Simulation summary

compound & system & method & remark & result \\
\hline
Ge–Si bond cleavage in GeH(SiH₃)(OH)-SiH₃ (SiGe cluster model) by OH⁻ and N(CH₃)₄⁺ in aqueous solution & 3 further explicit waters, etchant at 1 mol/L, its parts already together, direct path with no adduct & PBE0-D3(BJ)/SMD//B3LYP-D4 & this method missed its lab check & ΔG(separated reactants → reactant complex) at 25 °C 0.2 kJ mol⁻¹; relative Gibbs free energy of TS1 (Ge-O bond making, Ge-Si bond breaking, 25 °C, separated reactants = 0) 86.5 kJ mol⁻¹; intermediate free energy referenced to the free reactants (bond broken, entering group bonded to the centre, 25 °C) 68.8 kJ mol⁻¹; G(TS2) − G(separated reactants) for H transfer at 25 °C 79.4 kJ mol⁻¹; product-complex free energy at 25 °C, referenced to the free reactants 6.1 kJ mol⁻¹ \\
Ge-Ge bond of the germanium cluster model GeH(GeH₃)₂-GeH₃ undergoing oxidation by peroxyacetic acid plus HF in aqueous solution & 3 further explicit waters, etchant at 1 mol/L, its parts already together, one-step oxidation & LC-ωPBE-D3(BJ)/SMD//B3LYP-D4 & this method missed its lab check & ΔG(separated reactants → reactant complex) at 25 °C 9.9 kJ mol⁻¹; ΔG‡ relative to separated reactants for 2 Ge-O bonds forming, Ge-Ge bond breaking, O-O bond breaking and H transfer, 25 °C 169.0 kJ mol⁻¹; product-complex free energy at 25 °C, referenced to the free reactants -334.5 kJ mol⁻¹ \\
the aqueous cleavage of the Si-N bond of Si(NH2)(OH)2-NH2 (a cluster model of silicon nitride) by water (helped by NH3) & 3 further explicit waters, etchant at 1 mol/L, associative path & ωB97M-V/C-PCM//B3LYP-D4 & this method missed its lab check & ΔG(separated reactants → reactant complex) at 25 °C 27.5 kJ mol⁻¹; Gibbs free energy of the first transition state (Si-O bond formation and H transfer) relative to the separated reactants at 25 °C 57.8 kJ mol⁻¹; ΔG for forming the first intermediate, an adduct, from the separate reactants at 25 °C 30.4 kJ mol⁻¹; ΔG(IM2) relative to isolated reactants (adduct, T = 25 °C) 6.1 kJ mol⁻¹; Gibbs free energy of TS3 (Si-N bond cleavage) relative to the separated reactants at 25 °C 12.0 kJ mol⁻¹; product-complex free energy at 25 °C, referenced to the free reactants -38.6 kJ mol⁻¹ \\
aqueous-phase scission of the silicon–oxygen bond in Si(OH)₃-OSiH₃ (a molecular model for SiO₂) by H₃PO₄ & 2 further explicit waters, etchant at 1 mol/L, associative path & LC-ωPBE-D3(BJ)/SMD//B3LYP-D4 & this method missed its lab check & ΔG(separated reactants → reactant complex) at 25 °C 14.4 kJ mol⁻¹; ΔG for forming the first intermediate, an adduct, from the separate reactants at 25 °C 35.0 kJ mol⁻¹; G(TS2) − G(separated reactants) for H transfer at 25 °C 60.0 kJ mol⁻¹; Gibbs free energy of TS3 (Si-O bond cleavage) relative to the separated reactants at 25 °C 60.7 kJ mol⁻¹; product-complex free energy at 25 °C, referenced to the free reactants 20.9 kJ mol⁻¹ \\
the aqueous cleavage of the Si-Si bond of SiHF2-SiH3 (a cluster model of silicon) by acid hydrolysis with H3O⁺ & 3 further explicit waters, etchant at 1 mol/L, associative path & PBE0-D3(BJ)/SMD//B3LYP-D4 & this method missed its lab check; probably too high, as the hydronium must stay beside the bond & ΔG(separated reactants → reactant complex) at 25 °C 34.9 kJ mol⁻¹; Gibbs free energy of the first transition state (Si-O bond formation and H transfer) relative to the separated reactants at 25 °C 109.7 kJ mol⁻¹; Gibbs energy of the addition intermediate at 25 °C measured from the isolated reactants 70.3 kJ mol⁻¹; Gibbs free energy of TS2 (Si–Si cleavage and H transfer) relative to the separated reactants at 25 °C 147.0 kJ mol⁻¹; product-complex free energy at 25 °C, referenced to the free reactants -59.6 kJ mol⁻¹ \\
the aqueous oxidation of the Si-Si bond of Si(SiH3)(OH)2-SiH3 (a cluster model of silicon) by H2O2 & 2 further explicit waters, etchant at 1 mol/L, multistep oxidation & r²SCAN-D4/SMD//B3LYP-D4 & this method missed its lab check & ΔG(separated reactants → reactant complex) at 25 °C 12.5 kJ mol⁻¹; ΔG for forming the first intermediate, an adduct, from the separate reactants at 25 °C 63.8 kJ mol⁻¹; ΔG(IM2) relative to isolated reactants (adduct, T = 25 °C) 37.3 kJ mol⁻¹; Gibbs free energy of TS3 relative to separated reactants, Si-O formation with Si-Si and O-O cleavage and H transfer, at 25 °C 40.1 kJ mol⁻¹; product-complex free energy at 25 °C, referenced to the free reactants -525.3 kJ mol⁻¹ \\
Si-O bond rupture in the Si(CF₃)(OH)₂-OSiH₃ model cluster by HF₂⁻(aq), representing a low-k film or a silane monolayer & 3 further explicit waters, etchant at 1 mol/L, associative path & PBE0-D3(BJ)/SMD//B3LYP-D4 & this method missed its lab check & ΔG(separated reactants → reactant complex) at 25 °C 0.2 kJ mol⁻¹; Gibbs free energy change at 25 °C from the separated reactants to transition state 1 (Si-F bond-forming step) 22.3 kJ mol⁻¹; ΔG for forming the first intermediate, an adduct, from the separate reactants at 25 °C -8.9 kJ mol⁻¹; ΔG(IM2) relative to isolated reactants (adduct, T = 25 °C) 22.4 kJ mol⁻¹; Gibbs free energy of TS3 (Si-O bond cleavage) relative to the separated reactants at 25 °C 22.7 kJ mol⁻¹; product-complex free energy at 25 °C, referenced to the free reactants -16.4 kJ mol⁻¹ \\
Ge–Si bond oxidation by aqueous H₂O₂/HF in the GeH₃-SiH₃ cluster model of SiGe & 3 further explicit waters, etchant at 1 mol/L, its parts already together, multistep oxidation & r²SCAN-D4/SMD//B3LYP-D4 & this method missed its lab check & ΔG(separated reactants → reactant complex) at 25 °C 24.6 kJ mol⁻¹; G_rel (intermediate, scissile bond intact, 25 °C, zero at separated reactants) 94.8 kJ mol⁻¹; Gibbs energy of the second transition state relative to the separated reactants (Ge-O forms, Ge-Si breaks, O-O breaks and 2 H transfers, 25 °C) 86.4 kJ/mol; product-complex free energy at 25 °C, referenced to the free reactants -402.8 kJ mol⁻¹ \\
oxidation reaction of GeH(SiH₃)(OH)-SiH₃ (cluster representation of SiGe) at its Ge–Si bond with the aqueous H₂O₂/F⁻ system & 3 further explicit waters, etchant at 1 mol/L, its parts already together, multistep oxidation & ωB97M-V/C-PCM//B3LYP-D4 & this method missed its lab check & ΔG(separated reactants → reactant complex) at 25 °C 13.1 kJ mol⁻¹; Gibbs free energy of the first transition state (Si-O bond formation and H transfer) relative to the separated reactants at 25 °C 73.6 kJ mol⁻¹; G_rel of the first intermediate (uncleaved bond) at 25 °C, referenced to the free reactants 51.5 kJ mol⁻¹; relative Gibbs energy of TS2 (2 H transfers, 25 °C, separated reactants = 0) 77.7 kJ mol⁻¹; ΔG(Int2) relative to separated reactants at 25 °C, with the bond still whole 53.2 kJ mol⁻¹; Gibbs energy of the third transition state relative to the separated reactants (Ge-O forms, Ge-Si breaks, O-O breaks and 2 H transfers, 25 °C) 89.3 kJ/mol \\
aq. H₂SO₅ oxidation of SiH(GeH₃)₂-GeH₃ (Si-Ge bond, SiGe cluster model) & 3 further explicit waters, etchant at 1 mol/L, its parts already together, one-step oxidation & PBE0-D3(BJ)/SMD//B3LYP-D4 & this method missed its lab check & ΔG(separated reactants → reactant complex) at 25 °C 34.2 kJ mol⁻¹; relative Gibbs energy of the TS referenced to separated reactants (Si-O forms, Ge-O forms, Si-Ge breaks, O-O breaks, 2 H transfers, 25 °C) 127.4 kJ mol⁻¹; product-complex free energy at 25 °C, referenced to the free reactants -379.9 kJ mol⁻¹ \\
aqueous-phase reaction of HF plus H₃O⁺ with the scandium silicate model cluster Sc(OH)₂(H₂O)–OSi(OH)₃ that breaks the Sc–O bond & 3 further explicit waters, etchant at 1 mol/L, its parts already together, a path on which the metal first binds the new group & ωB97M-V/SMD//B3LYP-D4 & this method missed its lab check; includes the metal's uptake of water; the metal may hold too few waters; forms with a further bridge, which can be much lower, were left out & ΔG(separated reactants → reactant complex) at 25 °C -129.4 kJ mol⁻¹; Gibbs free energy change at 25 °C from the separated reactants to transition state 1 (Sc-F bond-forming step) -103.0 kJ mol⁻¹; Gibbs energy change at 25 °C from the separated reactants to the first intermediate (bond uncleaved, metal bearing a new group other than water) -157.8 kJ mol⁻¹; relative Gibbs energy of TS2 (2 H transfers, 25 °C, separated reactants = 0) -112.5 kJ mol⁻¹; relative Gibbs energy ΔG of INT2 (bond uncleaved, incoming non-water group bound to the metal, 25 °C, separated reactants as zero) -128.0 kJ mol⁻¹; Gibbs free energy of TS3 (Sc-O bond cleavage) relative to the separated reactants at 25 °C -106.1 kJ mol⁻¹ \\
aqueous-phase scission of the aluminum–oxygen bond in AlCl₂(H₂O)-OAl(OH)₂(H₂O) (a molecular model for Al₂O₃) by HCl & 3 further explicit waters, etchant at 1 mol/L, its parts already together, a path on which the metal first binds the new group & PBE0-D3(BJ)/SMD//B3LYP-D4 & this method missed its lab check; includes the metal's uptake of water; the metal may hold too few waters; forms with a further bridge, which can be much lower, were left out & ΔG(separated reactants → reactant complex) at 25 °C -39.8 kJ mol⁻¹; Gibbs free energy of the first transition state (Al-Cl bond formation and H transfer) relative to the separated reactants at 25 °C -7.9 kJ mol⁻¹; G_rel of the intermediate after coordination of a new non-water ligand to the metal and before bond cleavage (25 °C, reference: separated reactants) -15.1 kJ mol⁻¹; Gibbs free energy change ΔG on going from the separated reactants to the second TS (Al–O scission) at 25 °C 28.2 kJ mol⁻¹; product-complex free energy at 25 °C, referenced to the free reactants 3.6 kJ mol⁻¹ \\
aqueous-phase scission of the silicon–germanium bond in Si(OH)₃-Ge(SiH₃)₃ (a molecular model for SiGe) by HF & 3 further explicit waters, etchant at 1 mol/L, associative path & LC-ωPBE-D3(BJ)/SMD//B3LYP-D4 & this method missed its lab check & ΔG(separated reactants → reactant complex) at 25 °C 20.8 kJ mol⁻¹; Gibbs free energy change at 25 °C from the separated reactants to transition state 1 (Si-F bond-forming step) 57.6 kJ mol⁻¹; ΔG for forming the first intermediate, an adduct, from the separate reactants at 25 °C 43.6 kJ mol⁻¹; Gibbs free energy change ΔG on going from the separated reactants to the second TS (Si–Ge scission) at 25 °C 57.9 kJ mol⁻¹; free energy of intermediate 2, with the bond cleaved and a new group on the centre, relative to the isolated reactants at 25 °C 36.4 kJ mol⁻¹; free energy of the third activated complex (H transfer) relative to the sum of the individual reactant free energies at 25 °C 32.4 kJ mol⁻¹ \\
the aqueous cleavage of the Si-N bond of SiH(OH)2-NHSiH3 (a cluster model of silicon nitride) by HF with HCl & 3 further explicit waters, etchant at 1 mol/L, its parts already together, associative path & DLPNO-CCSD(T)/CBS//B3LYP-D4 plus ωB97M-V/SMD solvation & this method missed its lab check & ΔG(separated reactants → reactant complex) at 25 °C 3.0 kJ mol⁻¹; Gibbs free energy of the first transition state (Si-F bond formation and H transfer) relative to the separated reactants at 25 °C 25.0 kJ mol⁻¹; Gibbs energy of the addition intermediate at 25 °C measured from the isolated reactants -29.8 kJ mol⁻¹; Gibbs free energy change ΔG on going from the separated reactants to the second TS (Si–N scission) at 25 °C -27.5 kJ mol⁻¹; product-complex free energy at 25 °C, referenced to the free reactants -83.5 kJ mol⁻¹ \\
Si–N bond-breaking reaction between OH⁻ and a cluster mimicking silicon nitride (SiF₃-N(SiH₃)₂) under aqueous conditions & 4 further explicit waters, etchant at 1 mol/L, associative path & PBE0-D3(BJ)/SMD//B3LYP-D4 & this method missed its lab check & ΔG(separated reactants → reactant complex) at 25 °C 37.2 kJ mol⁻¹; relative Gibbs energy of TS2 (2 H transfers, 25 °C, separated reactants = 0) 1.5 kJ mol⁻¹; ΔG(IM2) relative to isolated reactants (adduct, T = 25 °C) -75.1 kJ mol⁻¹; TS3 free energy relative to infinitely separated reactants (Si–N scission with 2 H transfers, T = 25 °C) -1.5 kJ mol⁻¹; product-complex free energy at 25 °C, referenced to the free reactants -88.8 kJ mol⁻¹ \\
aqueous-phase oxidation by the HO₂⁻ anion of the Ge–H bond in SiGe modeled as a Ge(GeH₃)(SiH₃)₂–H cluster & 3 further explicit waters, etchant at 1 mol/L, one-step oxidation & r²SCAN-D4/SMD//B3LYP-D4 & this method missed its lab check & ΔG(separated reactants → reactant complex) at 25 °C 17.7 kJ mol⁻¹; Gibbs free energy of the transition state (Ge–O and H–O formation, Ge–H and O–O cleavage) relative to the separated reactants at 25 °C 74.3 kJ mol⁻¹; product-complex free energy at 25 °C, referenced to the free reactants -331.7 kJ mol⁻¹ \\
Si-C bond scission of Si(OH)₃-CH₂F by water in aqueous solution (cluster model of an as-made or plasma-exposed low-k film) & 3 further explicit waters, in pure water, associative path & ωB97M-V/C-PCM//B3LYP-D4 & this method missed its lab check & ΔG(separated reactants → reactant complex) at 25 °C 7.8 kJ mol⁻¹; Gibbs energy of the addition intermediate at 25 °C measured from the isolated reactants 91.0 kJ mol⁻¹; Gibbs free energy of TS2 (Si–C bond cleavage with 2 H transfers) relative to the separated reactants at 25 °C 181.8 kJ mol⁻¹; product-complex free energy at 25 °C, referenced to the free reactants -96.2 kJ mol⁻¹ \\
aqueous cleavage of the Zn-O bond of Zn(OH)(H2O)2-OZn(OH)(H2O)2 (a cluster model of an oxide of In, Ga, Zn or Sn, such as IGZO or ITO) by HO2⁻ (keeping its O-O bond) & 3 further explicit waters, etchant at 1 mol/L, a path on which the metal first binds the new group & ωB97M-V/C-PCM//B3LYP-D4 & this method missed its lab check; includes the metal's uptake of water; the metal may hold too few waters; forms with a further bridge, which can be much lower, were left out & ΔG(separated reactants → reactant complex) at 25 °C -56.6 kJ mol⁻¹ \\
the aqueous cleavage of the Si-Si bond of SiF3-SiH2CH3 (a cluster model of carbon-doped silicon) by HF & 3 further explicit waters, etchant at 1 mol/L, associative path & ωB97M-V/SMD//B3LYP-D4 & this method missed its lab check & ΔG(separated reactants → reactant complex) at 25 °C 25.1 kJ mol⁻¹; Gibbs free energy of the first transition state (Si-F bond formation and H transfer) relative to the separated reactants at 25 °C 25.7 kJ mol⁻¹; Gibbs energy of the addition intermediate at 25 °C measured from the isolated reactants 14.0 kJ mol⁻¹; Gibbs free energy change from the separate reactants to transition state 2 (Si–Si bond rupture with 2 H transfers) at 25 °C 127.7 kJ mol⁻¹; product-complex free energy at 25 °C, referenced to the free reactants -106.8 kJ mol⁻¹ \\
oxidation by aqueous ClO⁻ of the Si–H bond in silicon modeled as a Si(SiH₃)₂F–H cluster & 3 further explicit waters, etchant at 1 mol/L, multistep oxidation & ωB97M-V/SMD//B3LYP-D4 & this method missed its lab check & ΔG(separated reactants → reactant complex) at 25 °C 20.8 kJ mol⁻¹; Gibbs energy of the addition intermediate at 25 °C measured from the isolated reactants -4.5 kJ mol⁻¹; second-transition-state Gibbs free energy relative to the reactant asymptote, H-O forms, Si-H breaks and O-Cl breaks, 25 °C 54.2 kJ mol⁻¹; product-complex free energy at 25 °C, referenced to the free reactants -399.4 kJ mol⁻¹ \\
aqueous cleavage of the Si-O bond of Si(OSiH3)3-OH (a cluster model of SiO2) by OH⁻ with N(CH3)4⁺ & 3 further explicit waters, etchant at 1 mol/L, its parts already together, associative path & ωB97M-V/SMD//B3LYP-D4 & this method missed its lab check & ΔG(separated reactants → reactant complex) at 25 °C -25.5 kJ mol⁻¹; Gibbs free energy of the first transition state (Si-O bond formation and H transfer) relative to the separated reactants at 25 °C 39.0 kJ mol⁻¹; Gibbs energy of the addition intermediate at 25 °C measured from the isolated reactants -12.0 kJ mol⁻¹; free-energy change from the separated reactants to the second transition state (Si–O bond scission accompanied by hydrogen transfer) at 25 °C 37.1 kJ mol⁻¹; product-complex free energy at 25 °C, referenced to the free reactants -26.4 kJ mol⁻¹ \\
Ti-O bond breaking by OH⁻(aq) in TiO₂ modeled as a Ti(OH)₃-OTi(OH)₃ cluster & 4 further explicit waters, etchant at 1 mol/L, hydrolysis & ωB97M-V/SMD//B3LYP-D4 & this method missed its lab check; includes the metal's uptake of water; the metal may hold too few waters; forms with a further bridge, which can be much lower, were left out & ΔG(separated reactants → reactant complex) at 25 °C -46.4 kJ mol⁻¹; G(TS) − ΣG(isolated reactants) for Ti–O bond cleavage at 25 °C -8.7 kJ mol⁻¹; product-complex free energy at 25 °C, referenced to the free reactants -19.5 kJ mol⁻¹ \\
aqueous oxidation of the Ge-Si bond of Ge(OH)2-Si on an edge of a ten-atom cage cut from silicon and capped with H, as on a (100) face, with Si elsewhere (a cluster model of SiGe) by HO2⁻ & 3 further explicit waters, etchant at 1 mol/L, multistep oxidation & PBE0-D3(BJ)/SMD//B3LYP-D4 & this method missed its lab check & ΔG(separated reactants → reactant complex) at 25 °C -4.5 kJ mol⁻¹; Gibbs free energy change at 25 °C from the separated reactants to transition state 1 (Si-O bond-forming step) 27.6 kJ mol⁻¹; G_rel (intermediate, scissile bond intact, 25 °C, zero at separated reactants) -3.4 kJ mol⁻¹; Gibbs energy of the second transition state relative to the separated reactants (Ge-O forms, Ge-Si breaks and O-O breaks, 25 °C) 20.4 kJ/mol; product-complex free energy at 25 °C, referenced to the free reactants -407.3 kJ mol⁻¹ \\
scission of the Hf–O linkage in Hf(OH)₃–OAl(OH)₂(H₂O) (cluster representing doped or mixed HfO₂) by the HF₂⁻ anion in water & 3 further explicit waters, etchant at 1 mol/L, a path on which the metal first binds the new group & ωB97M-V/SMD//B3LYP-D4 & this method missed its lab check; includes the metal's uptake of water; the metal may hold too few waters; forms with a further bridge, which can be much lower, were left out & ΔG(separated reactants → reactant complex) at 25 °C -81.1 kJ mol⁻¹; Gibbs free energy change at 25 °C from the separated reactants to transition state 1 (Hf-F bond-forming step) -43.9 kJ mol⁻¹; Gibbs free energy change ΔG on going from the separated reactants to the second TS (Hf–F bond formation) at 25 °C -80.8 kJ mol⁻¹; Gibbs free energy of TS3 (Hf-O bond cleavage) relative to the separated reactants at 25 °C -100.5 kJ mol⁻¹ \\